Simulation summary

Formula; Space group; Case; Functional; Remark; Result
the reaction CNH* → NH* + C* on Si-terminated CoSi2(111); -; -; harmonic transition-state theory on optB88-vdW//rev-vdW-DF2; "the same calculation in rev-vdW-DF2 missed its lab check on barriers; the surface itself rearranges"; "log₁₀ of the forward rate constant k_f (s⁻¹) at 200 °C -5.3; log₁₀ of the forward rate constant k_f (s⁻¹) at 300 °C -2.5; log₁₀ of the forward rate constant k_f (s⁻¹) at 400 °C -0.5; log₁₀(k_−1/s⁻¹), reverse step, per site with θ = 1 for each reacting adsorbate, T = 300 °C 7.7"
regular O atom near the interface of amorphous Al2O3 on β-Ga2O3(-201); -; 2.6 Å into the amorphous Al2O3 from interface 2, total charge +1, reaction: O-H → H on another O, sought towards the channel's middle; r2SCAN + transition-state theory with a kT/h prefactor; "one path at one site in one model; the products have a lower arrangement; not checked against measurements"; "log10(k_rev/s⁻¹) with zero-point energy correction at 125 °C 4.3; log10(k_rev/s⁻¹) with zero-point energy correction at 400 °C 8.1"
amorphous In-Ga-Zn oxide (In:Ga:Zn = 3:2:1); -; In atom (bonded to 5 O at 2.03 to 2.36 Å), defect-free, quenched sample 2; LAK on r2SCAN geometries; "such values missed their lab check, which had only other elements; a learned potential made the glass"; ¹¹⁵In C_Q -160 MHz
LuNiP; P6_3/mmc; -; r2SCAN meta-GGA; -; "unit-cell parameter a 3.828 Å; c 15.014 Å"
gaseous Y(MeCp)3; -; name: tris(methylcyclopentadienyl)yttrium; r2SCAN-D4//ωB97X-D3(BJ); "not checked against measurements; more diffuse functions might bind the anion more"; "adiabatic electron affinity (EA_a) 0.42 eV; vertical photodetachment energy of the anion 0.39 eV"
amorphous In-Ga-Zn-O (In:Ga:Zn = 4:1:1); -; Zn atom (bonded to 4 O at 1.89 to 2.08 Å), defect-free, quenched sample 3; r2SCAN with semicore states; "such values missed their lab check; a learned potential made the glass"; ⁶⁷Zn C_Q 34.7 MHz
amorphous In-Ga-Zn-O (In:Ga:Zn = 1:3:6); -; Ga atom (bonded to 5 O at 1.80 to 2.34 Å), defect-free, quenched sample 1; r2SCAN with semicore states; "such values missed their lab check; a learned potential made the glass"; C_Q (e²qQ/h) of ⁷¹Ga 25.1 MHz
wurtzite GaN; P63mc; Ag on Ga's site, net spin 1 μB at charge -1 and 0 μB at charge -2, in a metastable form at charge -1; r2SCAN + one-dimensional multiphonon theory with HSE06 coupling; "the carrier changes its orbital on the way; other routes probably dominate; depends on where the coupling is taken; such values missed their lab check badly, and real capture can be far faster"; direct MPE electron capture cross section at room temperature (initial charge -1) 1.8e-22 cm²
amorphous Al2O3 with 7.2 OH groups/nm²; -; "surface O atom (bonded to H and Al, and to W of the adsorbate; 0.1 Å below the adsorbate-free surface's top heavy atom) beside intact adsorbed WF6, coverage 0.90 per nm²"; PBEsol ΔSCF on r2SCAN+rVV10 geometries; "its lab check passed, but had no case like this; one small patch, and a learned potential made the glass; the surface is metastable, as it has a lower form; a bond of the surface opens"; "O 1s binding energy (referenced to the vacuum level of the adsorbate-free surface, calibrated to one measured line) 538.09 eV; XPS chemical shift of O 1s from the substrate component 2.04 eV"
Si(100)-(2×1):H with one H on each dimer atom; -; "etch step H2O2(g) → H2O (near the surface, with no covalent bond to it) + O (on the site's own Si and its neighbour Si), with the surface's Si-Si (the named bond) parted (the first reaction of H2O2 near the Si-Si dimer bond of (*Ge)(*Si)(*SiH)SiH; Ge in place of one of the site's Si neighbours), 1.18 nm² cell"; RPBE//r2SCAN+rVV10; "r2SCAN+rVV10 missed its lab check on barriers; another bond may react more easily"; "activation energy from the adsorbed state 0.73 eV; apparent activation barrier relative to the separated reactants 0.83 eV; reverse barrier 5.36 eV; effective activation energy E_a,eff (largest uphill climb from any state to a later one) 0.83 eV"
monoclinic (P21/c) HfO2 with In on 18.8% of the cation sites and compensating vacancies on 4.69% of the O sites; -; stress-free, one quasi-random Hf26In6O61 cell; HSE06 hybrid DFT; not checked against measurements; calculated bandgap energy (counting any defect levels) 5.06 eV
clean Mo(110); -; "reaction GaMe3 → C3H8Ga* + H* (by C-H scission; GaMe3 = trimethylgallium) at a full inhibitor layer of aniline (bound by aniline → C6H6N* + ½ H2; 2.6 per nm²), 1.54 nm² cell"; r2SCAN+rVV10; the inhibitors move aside, over an unknown barrier; "reacting C-H distance at the transition state 1.29 Å; reacting H-Mo distance at the transition state 2.76 Å; reacting C-Mo distance at the transition state 2.50 Å"
isolated neutral Zr–Lu atom pair; -; lowest electronic state found, spin-unrestricted; scalar-relativistic r2SCAN; -; excess of α over β electrons at an interatomic distance of 2.4 Å 5
gaseous PH2Et; -; name: ethylphosphine; B2GP-PLYP-D3(BJ)//ωB97X-D3(BJ); not checked against measurements; ionization energy (adiabatic) 8.69 eV
an isolated pair of neutral Be and Al atoms; -; lowest electronic state found, head-on collision, by centre-of-mass energy; scalar-relativistic MP2; not checked against measurements; "distance of closest approach r_0 at E = 1 eV 1.811 Å; distance of closest approach r_0 at E = 3 eV 1.573 Å; distance of closest approach r_0 at E = 10 eV 1.257 Å; distance of closest approach r_0 at E = 30 eV 0.910 Å; distance of closest approach r_0 at E = 100 eV 0.614 Å; distance of closest approach r_0 at E = 300 eV 0.4155 Å"
antimony-doped HfO2 in the polar Pca2_1 phase, Sb on 18.8% of cation sites with compensating V_O on 4.69% of O sites; -; stress-free, one quasi-random Hf26Sb6O61 cell; r2SCAN+rVV10; not checked against measurements; calculated bandgap energy (counting any defect levels) 2.80 eV
clean Ir(111); -; "surface Ir atom (bonded to 9 Ir, and to C of the adsorbate; 0.1 Å above the adsorbate-free surface's top heavy atom) beside intact adsorbed CH3, coverage 0.98 per nm²"; r2SCAN on r2SCAN+rVV10 geometries; -; "ground-state Bader charge of Ir 0.07 e; final-state Bader charge of Ir, including the core-hole charge -0.11 e"
amorphous InGaZnO4 with a low mass density of 5.53 g cm⁻³; -; "Zn atom (bonded to 4 O; 3.89 Å from the defect) at an O vacancy (charge 0; the missing O was bonded to 2 In and 1 Ga; nearest metals In at 1.9 Å, In at 2.0 Å, Ga at 2.9 Å, Zn at 3.9 Å and Zn at 4.0 Å)"; HSE06 on r2SCAN geometries; "such values missed their lab check; a learned potential made the glass"; ⁶⁷Zn C_Q -7.4 MHz
c-[CCHCH2CHCHCHCHCH]* + O* → c-[CCCH2CHCHCHCHCH]* + OH* on Cu(111); -; -; RPBE//rev-vdW-DF2; -; E_TS − E_IS, with the reactants adsorbed separately as the initial state 0.75 eV
tetragonal PbTiO3(001) film (space group P4mm) between two short-circuited SrO-terminated SrRuO3(001) electrodes; -; 17 cation planes thick, ending in TiO2, at -1% biaxial strain, cubic perovskite SrRuO3 strained to fit the film, abrupt single-domain model; PBEsol with a finer k-mesh on r2SCAN+rVV10 geometries; "the same calculation in r2SCAN+rVV10 missed its lab check; sensitive to spin; carriers spilled into the film in r2SCAN+rVV10, so barriers and fields reflect a pinned band edge, not the interface; includes any change in the interface's bonding"; change in electron Schottky barrier height on polarization reversal (P away from minus toward the electrode) 1.39 eV
wz-GaN with a cation-site Sc concentration of 37.5%; -; stress-free, one quasi-random Ga30Sc18N48 cell; DFT (PBEsol); not checked against measurements; "static k value perpendicular to the c-axis at fixed strain 11.37; c-axis static dielectric constant, strain-clamped 14.24"
wurtzite ZnO; P6_3mc; (V_O + N_O) complex, charge +2, spin 1/2, about Cs symmetry, nucleus: Zn with 3 O at 1.95 to 1.97 Å and 1 N at 2.06 Å, 2.06 Å from the atom with the most spin, mean of 2 alike; DD-PBE0 on HSE06 geometries; -; "⁶⁷Zn quadrupolar coupling constant C_Q 17.4 MHz; integrated spin magnetization in the atom's Voronoi volume 0.050 electrons"
dried a-SiO2 substrate with strained Si exposed at the surface and free OH at 1.4 groups/nm²; -; reaction O-H* + SiHCl3 → O-SiHCl2* + HCl, 1.45 nm² cell; r2SCAN+rVV10; "not checked against measurements; one patch of a glass that a learned potential made; the slab has a lower form"; "E(adsorbed products) − E(separated reactants) -0.77 eV; net reaction energy with reactants and products at infinite separation -0.53 eV; energy of desorption of the volatile product 0.24 eV"
added Si atom in a-Cu50Ta50; -; relaxed from the largest voids, mean over sites; r2SCAN meta-GGA; "this method missed its lab check; a learned potential made the glass; other atoms move most in some hops; single hops understate the barrier to diffusion"; min E_m (single hop) 0.81 eV
antipolar orthorhombic Hf0.5Zr0.5O2 (Pbca) with 3.12 cat.% La, 3.12 cat.% Al and charge-compensating oxygen vacancies (1.56% of O sites); -; stress-free, one quasi-random Hf15Zr15LaAlO63 cell; DFT-LDA; not checked against measurements; energy relative to the polar orthorhombic Pca2_1 phase -18.5 meV per formula unit
cubic diamond (C); -; Au_C defect, with the pure elements as reservoirs; r2SCAN with HSE06 band edges; "not converged with the cell's size; not checked against measurements"; "formation energy (E_F = E_g/2) 15.43 eV; equilibrium charge state for a mid-gap Fermi level 0.00 e"
ordered Hf0.5Zr0.5O2; Pc; W_Hf defect, net spin 1 μB at charge +1 and 2 μB at charge 0; HSE06 hybrid DFT; such values missed their lab check; "Franck–Condon shift d_FC in charge state +1, from the geometry of charge state 0 0.94 eV; Huang–Rhys factor for lattice relaxation after the charge-state change 0 → +1, evaluated in charge state +1 17; 1D effective phonon energy ħΩ, charge +1, +1/0 CCD 48 meV; Franck–Condon shift d_FC in charge state 0, from the geometry of charge state +1 0.94 eV; Huang–Rhys factor for lattice relaxation after the charge-state change +1 → 0, evaluated in charge state 0 18; 1D effective phonon energy ħΩ, charge 0, +1/0 CCD 47 meV"
amorphous In-Ga-Zn-O (In:Ga:Zn = 3:1:2); -; "H atom (neighbours Zn at 1.67 Å (which has 3 O), In at 1.95 Å (5 O); nearest O at 2.77 and 2.81 Å) at an O vacancy holding one H (charge +1; as H on metal; the missing O was bonded to 2 In and 2 Zn; nearest metals Zn at 1.9 Å, In at 2.1 Å, In at 2.9 Å, Zn at 3.1 Å and Ga at 3.1 Å)"; HSE06 on r2SCAN geometries; "such values missed their lab check, which had only other elements; a learned potential made the glass"; "²H C_Q 0.059 MHz; electric-field-gradient (EFG) asymmetry η 0.35"
insertion reaction SiH2Cl2 + SiF2 → SiHCl2SiHF2 in the gas phase; -; -; PW6B95-D3(BJ)//ωB97X-D3(BJ); the same calculation in ωB97M-V missed its lab check on activation energies; activation enthalpy at 298 K relative to the separated reactants on the singlet surface 99.2 kJ/mol
solution-phase equilibrium [Co(C5H7O2)(H2O)4]⁺ ⇄ [Co(C5H7O2)(OH)(H2O)2] + H⁺ + H2O (solvent: water); -; ligand, in any protonation state: acetylacetonate; ωB97M-V/SMD//B3LYP-D4 with no outer waters and a literature proton hydration energy; "this method missed its lab check; the method's mean absolute error on like measurements is 4.1 log units"; "pK_a at 25 °C 10.0; Δ_rG° at 25 °C 57.1 kJ/mol"
layer of Cl adatoms on the Si-terminated (10-12) surface of TaSi2; -; 1.53 nm² cell; RPBE//rev-vdW-DF2; "not checked against measurements; the surface itself rearranges; at best metastable in rev-vdW-DF2"; integral formation energy per adsorbate at 9.2 nm⁻², referred to gaseous Cl2 -1.50 eV
gas-phase reaction InBr3(SMe2) → InBr3 + Me2S; -; -; PBE0-D3(BJ); -; "d_reactant(In-S), leaving ligand 2.628 Å; total bond order to the leaving ligand (Wiberg-Mayer analysis) 0.48; reciprocal of the compliance constant of the bond that breaks 74 N/m; q_Bader(leaving ligand) in the reactant 0.19 e; vertical bond dissociation energy, electronic energy only 132 kJ/mol"